First-principles data

m-zirconium dioxide, native O interstitial adjacent to a native O interstitial, charge +1, at a 3-fold site of O, C1 symmetry, local vibrational mode: the 2nd highest of 2, mainly a stretch of O-O by PBEsol at r2SCAN's lattice (remark: its lab check passed, but had no case like this) => wave number within the harmonic approximation 920 cm⁻¹
amorphous In-Ga-Zn oxide (In:Ga:Zn = 10:1:1), O atom (bonded to 2 In and 1 Zn; 3.60 Å from the defect) at an O vacancy holding one H (charge +1; as H on metal; the missing O was bonded to 2 In and 1 Ga; nearest metals In at 1.8 Å, In at 2.2 Å, Ga at 2.8 Å, In at 3.2 Å and In at 3.6 Å) by HSE06 on r2SCAN geometries (remark: such values missed their lab check; a learned potential made the glass) => oxygen-17 quadrupolar coupling C_Q 4.49 MHz
(Ni_MoV_S) pair in suspended monolayer 2H-MoS2 by r2SCAN+rVV10 (remark: not checked against measurements) => binding energy for neutral pair from neutral constituents (positive if bound) 2.05 eV
H interstitial in an amorphous In-Ta mixed oxide (In:Ta = 5:1 by moles of metal), mean over sites by HSE06 (remark: a learned potential made the glass; not checked against measurements; some of its traps are shallow in r2SCAN, and may ionise in a larger cell) => energy change from the hydride to a hydroxyl with two neighboring trapped electrons at charge -1 -0.63 eV
α-cristobalite SiO2(101) slab with 4.9 single Si–OH groups per square nanometer of surface, reaction O-Si(SiCl3)Cl2* + tBuOH → O-Si(SiCl3)Cl(OtBu)* + HCl (co-reactant's ligand exchange; following O-H* + Si2Cl6 → O-Si(SiCl3)Cl2* + HCl; the grafted Si is bonded to one O of the surface; SiCl3 = trichlorosilyl), 1.63 nm² cell by r2SCAN+rVV10 => ZPE contribution to Ea (from the adsorbed state) -0.02 eV, ΔZPE‡ relative to the separated reactants 0.02 eV, zero-point vibrational energy (ZPVE) correction to the adsorption energy prior to reaction 0.04 eV, zero-point vibrational energy (ZPVE) correction to the energy of reaction, from separated reactants to separated products -0.12 eV
pre-reaction complex of the gas-phase oxidative addition Ru(CO)4 + PH3 → RuH(PH2)(CO)4, singlet by ωB97X-D3(BJ) => r_P–H (bond cleaved in the reaction) 1.41 Å, P-H Mayer bond order (bond broken by the reaction) 0.95, r_Ru–P (bond formed during the reaction) 2.31 Å, MBO(Ru–P) for the bond formed during the reaction 0.93, r_Ru–H (bond formed during the reaction) 3.23 Å, MBO(Ru–H) for the bond formed during the reaction 0.00
Si0.5Ge0.5(100)-2×1 with one Cl saturating the dangling bond of each dimer atom, etch step (*Si)2GeCl2 → the surface without it + GeCl2(g) (GeCl2 leaving; once the site has reacted with 1 HCl), at the Ge that starts bonded to Cl at 2.17, Cl at 2.19, Si at 2.41 and Si at 2.43 Å, whose 2.43 Å bond breaks, whose 2.41 Å bond breaks, 1.22 nm² cell by transition-state theory on HSE06-D3(BJ)//r2SCAN+rVV10 (remark: r2SCAN+rVV10 missed its lab check on barriers; includes the strain of a crowded layer; one random arrangement of the alloy; the products lie above the transition state) => base-10 logarithm of the rate constant k (s⁻¹) for crossing the activation barrier at 25 °C -16.0, base-10 logarithm of the rate constant k (s⁻¹) for crossing the activation barrier at 250 °C -3.3, base-10 logarithm of the rate constant k (s⁻¹) for crossing the activation barrier at 600 °C 3.5
a-In-Zn-O (cation ratio In:Zn = 1:2), O atom (of a hydroxyl; neighbours In at 2.10 Å (which has 6 O), Zn at 2.11 Å (4 O), Zn at 2.43 Å (5 O); H at 0.968 Å; 0.97 Å from the defect) at interstitial H (charge +1; as a hydroxyl; nearest metals Zn at 2.5 Å, In at 2.6 Å, Zn at 2.6 Å, Zn at 2.6 Å and In at 3.0 Å), 1 eV broadening, energy scale calibrated to ZnO's measured peak by LAK with a full core hole on r2SCAN geometries (remark: such values missed their lab check; a learned potential made the glass; includes a lasting rearrangement of the glass) => O K-edge absorption onset at a cross section of 0.25 Mb 533.12 eV, centroid energy of the O K-edge absorption spectrum between 528 and 548 eV 539.28 eV, O K-edge XAS peak position (1st of 3 peaks) 535.2 eV, photon energy of O K-edge absorption peak 2 of 3 539.4 eV, O K-edge XANES peak position (peak 3 of 3) 542.6 eV
gaseous MoO2F, name: fluorodioxomolybdenum by binary-encounter-Bethe (BEB) theory on G0W0 levels//ωB97X-D3(BJ) (remark: not checked against measurements) => electron-impact ionisation rate coefficient for Maxwellian electrons at kT = 2 eV 1e-16 m³/s, electron-impact ionisation rate coefficient for Maxwellian electrons at kT = 3 eV 1e-15 m³/s, electron-impact ionisation rate coefficient for Maxwellian electrons at kT = 5 eV 7.9e-15 m³/s, electron-impact ionisation rate coefficient for Maxwellian electrons at kT = 10 eV 4.8e-14 m³/s
a Si dangling bond (backed by three N) with As in place of the Si near the interface of Si3N4 on the polar faces of GaN, 5.1 Å into the amorphous Si3N4 from interface 2, the N face, (000-1), of GaN against Si3N4 by r²SCAN (remark: one site in one model; one charge is only metastable; the same calculation in HSE06 missed its lab check) => -1/-2 CTL relative to the GaN VBM 2.74 eV
monoclinic hafnia in P21/c, no. 14, Bi atom occupying a Hf lattice site, charge 0, spin 1/2, about C1 symmetry, nucleus: O with 2 Hf at 2.03 to 2.11 Å and 1 Bi at 2.13 Å, 2.13 Å from the atom with the most spin by HSE06 (remark: this charge is never the stable one) => ¹⁷O isotropic hyperfine coupling constant -48.1 MHz, ¹⁷O anisotropic HFCC A_aniso (A∥ = A_iso + 2A_aniso) -18.5 MHz, oxygen-17 quadrupole coupling constant (QCC) -4.06 MHz, quadrupolar asymmetry parameter ηQ 0.39, integrated spin magnetization in the atom's Voronoi volume 0.108 electrons, PAW-sphere s spin population of the atom 0.006 electrons
Si/Sn co-substituted Pca2₁ HfO2 (Si on 6.25% of cation sites, Sn on 6.25% of cation sites), stress-free, one quasi-random Hf28Si2Sn2O64 cell, lowest unconstrained path found for polarization reversal in 32 formula units by r2SCAN+rVV10 (remark: not checked against measurements; the polar phase is strongly distorted; the path passes a structure below both polar states; the saddle is unconfirmed) => polarization switching barrier 15.9 meV per formula unit